{"formula": "the gas-phase dissociative ionization e⁻ + LuMe → Lu⁺ + CH3 + 2 e⁻", "xc": "r2SCAN-D4//ωB97X-D3(BJ)", "remark": "not checked against measurements", "thermodynamic threshold energy at 0 K [eV]": 8.80}